Calculated properties

Compound  Case  Theory  Remark  Result
amorphous oxide with a metal composition of In:Ga:Zn = 1:3:2  O atom (bonded to 1 In and 2 Ga; 2.83 Å from the defect) at an O vacancy (charge +2; the missing O was bonded to 3 Ga and 1 Zn; nearest metals Ga at 2.1 Å, Ga at 2.3 Å, Ga at 2.3 Å, Zn at 2.4 Å and Ga at 3.0 Å)  LAK on r²SCAN geometries  such values missed their lab check; a learned potential made the glass  oxygen-17 quadrupolar coupling C_Q 5.15 MHz
amorphous oxide with a metal composition of In:Ga:Zn = 1:2:1  O atom (bonded to 1 In and 2 Ga; 2.91 Å from the defect) at an O vacancy (charge 0; the missing O was bonded to 1 In and 3 Ga; nearest metals Ga at 1.4 Å, In at 2.0 Å, Ga at 2.3 Å, Ga at 2.6 Å and Ga at 3.5 Å)  LAK on r²SCAN geometries  such values missed their lab check; a learned potential made the glass  oxygen-17 quadrupolar coupling C_Q 4.09 MHz
amorphous In-Ga mixed oxide with a molar In-to-Ga ratio of 1:2  O atom (bonded to 1 In and 2 Ga; to 1 In and 3 Ga without the defect; 3.05 Å from the defect) at an O vacancy (charge +2; the missing O was bonded to 2 In and 1 Ga; nearest metals In at 2.2 Å, In at 2.3 Å, Ga at 2.8 Å, Ga at 3.3 Å and Ga at 3.5 Å)  LAK on r²SCAN geometries  such values missed their lab check; a learned potential made the glass; includes a lasting rearrangement of the glass  oxygen-17 quadrupolar coupling C_Q 4.24 MHz
amorphous Ga-Zn mixed oxide with a molar Ga-to-Zn ratio of 2:1  O atom (bonded to 1 Ga and 2 Zn; 3.27 Å from the defect) at interstitial H (charge -1; as H on metal; nearest metals Ga at 1.5 Å, Ga at 3.3 Å, Zn at 3.3 Å, Ga at 3.3 Å and Ga at 3.4 Å)  r2SCAN  such values missed their lab check; a learned potential made the glass; usually not the lowest form at this charge; includes a lasting rearrangement of the glass  oxygen-17 quadrupolar coupling C_Q 4.76 MHz; asymmetry parameter of the nuclear quadrupole interaction 0.25
amorphous Ga-Zn mixed oxide with a molar Ga-to-Zn ratio of 1:1  O atom (bonded to 2 Ga and 1 Zn at 1.83 to 2.01 Å), melt-quench model no. 4, without defects  HSE06 on r²SCAN geometries  such values missed their lab check; a learned potential made the glass  oxygen-17 quadrupolar coupling C_Q 4.09 MHz
amorphous In-Ga-Zn oxide (In:Ga:Zn = 3:2:1)  O atom (bonded to 1 In and 2 Ga; to 2 In and 2 Ga without the defect; 1.96 Å from the defect) at an O vacancy (charge +2; the missing O was bonded to 1 In, 2 Ga and 1 Zn; nearest metals Zn at 2.4 Å, Ga at 2.5 Å, In at 2.8 Å, Ga at 2.9 Å and Ga at 3.5 Å)  r2SCAN  such values missed their lab check; a learned potential made the glass  oxygen-17 quadrupolar coupling C_Q 4.57 MHz; asymmetry parameter of the nuclear quadrupole interaction 0.79
amorphous oxide with a metal composition of In:Ga:Zn = 2:3:1  O atom (bonded to 3 In and 1 Zn; 3.14 Å from the defect) at an O vacancy (charge +2; the missing O was bonded to 2 In and 2 Ga; nearest metals Ga at 2.4 Å, In at 2.5 Å, Ga at 2.6 Å, In at 2.9 Å and In at 3.6 Å)  HSE06 on r²SCAN geometries  such values missed their lab check; a learned potential made the glass  oxygen-17 quadrupolar coupling C_Q -2.87 MHz
amorphous oxide with a metal composition of In:Ga:Zn = 2:1:3  O atom (bonded to 1 In, 1 Ga and 2 Zn; 3.53 Å from the defect) at an O vacancy (charge +2; the missing O was bonded to 2 Ga and 1 Zn; nearest metals Ga at 1.4 Å, Zn at 2.2 Å, Ga at 2.5 Å, Zn at 2.7 Å and Zn at 2.8 Å)  LAK on r²SCAN geometries  such values missed their lab check; a learned potential made the glass; includes a lasting rearrangement of the glass  oxygen-17 quadrupolar coupling C_Q 4.20 MHz
amorphous In-Zn mixed oxide with a molar In-to-Zn ratio of 1:1  O atom (neighbours Zn at 2.04 Å (which has 4 O), Zn at 2.05 Å (4 O), Zn at 2.07 Å (4 O), In at 2.07 Å (4 O); 2.31 Å from the defect) at an O vacancy (charge +2; the missing O was bonded to 2 In and 2 Zn; nearest metals In at 2.1 Å, In at 2.2 Å, Zn at 2.4 Å, Zn at 2.7 Å and Zn at 3.3 Å)  HSE06 on r²SCAN geometries  such values missed their lab check; a learned potential made the glass  oxygen-17 quadrupolar coupling C_Q -4.46 MHz; asymmetry parameter of the nuclear quadrupole interaction 0.17
amorphous Ga2O3  O atom (bonded to 3 Ga; 3.42 Å from the defect) at an O vacancy (charge +2; the missing O was bonded to 3 Ga; nearest metals Ga at 1.9 Å, Ga at 2.2 Å, Ga at 2.9 Å, Ga at 3.0 Å and Ga at 3.2 Å)  LAK on r²SCAN geometries  such values missed their lab check; a learned potential made the glass; includes a lasting rearrangement of the glass  oxygen-17 quadrupolar coupling C_Q 5.66 MHz
amorphous Ga-Zn mixed oxide with a molar Ga-to-Zn ratio of 1:2  O atom (bonded to 2 Ga and 1 Zn; to 2 Ga and 2 Zn without the defect; 2.97 Å from the defect) at an O vacancy holding one H (charge -1; as H on metal; the missing O was bonded to 1 Ga and 3 Zn; nearest metals Ga at 1.7 Å, Zn at 1.9 Å, Zn at 2.1 Å, Zn at 2.3 Å and Ga at 3.5 Å)  LAK on r²SCAN geometries  such values missed their lab check; a learned potential made the glass; metals trap two of the electrons, and in HSE06 such forms are almost never as stable as charge +1  oxygen-17 quadrupolar coupling C_Q 3.65 MHz
amorphous oxide with a metal composition of In:Ga:Zn = 1:4:1  O atom (bonded to 3 Ga and 1 Zn; 2.42 Å from the defect) at interstitial H (charge -1; as H on metal; nearest metals Ga at 1.6 Å, Ga at 1.6 Å, Ga at 2.5 Å, Ga at 3.1 Å and Ga at 3.3 Å)  r2SCAN  such values missed their lab check; a learned potential made the glass; usually not the lowest form at this charge; includes a lasting rearrangement of the glass; the sign means little, as η is near 1  oxygen-17 quadrupolar coupling C_Q -2.25 MHz; asymmetry parameter of the nuclear quadrupole interaction 0.96
amorphous Ga-Zn mixed oxide with a molar Ga-to-Zn ratio of 1:5  O atom (neighbours Ga at 1.85 Å (which has 4 O), Zn at 1.93 Å (4 O), Zn at 1.96 Å (4 O); 3.1 Å from the defect) at an O vacancy (charge 0; the missing O was bonded to 4 Zn; nearest metals Zn at 1.6 Å, Zn at 1.7 Å, Zn at 1.9 Å, Zn at 2.4 Å and Zn at 3.1 Å)  HSE06 on r²SCAN geometries  such values missed their lab check; a learned potential made the glass  oxygen-17 quadrupolar coupling C_Q 5.26 MHz; asymmetry parameter of the nuclear quadrupole interaction 0.10
amorphous In2O3  O atom (bonded to 4 In at 2.20 to 2.31 Å), defect-free, quenched sample 6  HSE06 on r²SCAN geometries  such values missed their lab check; a learned potential made the glass  oxygen-17 quadrupolar coupling C_Q 1.99 MHz
amorphous In-Ga-Zn oxide (In:Ga:Zn = 5:1:3)  O atom (bonded to 3 In and 1 Zn; 3.64 Å from the defect) at an O vacancy (charge +2; the missing O was bonded to 2 In and 2 Zn; nearest metals Zn at 2.4 Å, In at 2.6 Å, Zn at 2.6 Å, In at 2.7 Å and In at 3.3 Å)  r2SCAN  such values missed their lab check; a learned potential made the glass; includes a lasting rearrangement of the glass; the sign means little, as η is near 1  oxygen-17 quadrupolar coupling C_Q 3.53 MHz; asymmetry parameter of the nuclear quadrupole interaction 0.90
amorphous In-Ga oxide (In:Ga = 2:1)  O atom (bonded to 3 In and 1 Ga at 1.81 to 2.63 Å), defect-free, quenched sample 3  r2SCAN  such values missed their lab check; a learned potential made the glass  oxygen-17 quadrupolar coupling C_Q 3.13 MHz; asymmetry parameter of the nuclear quadrupole interaction 0.52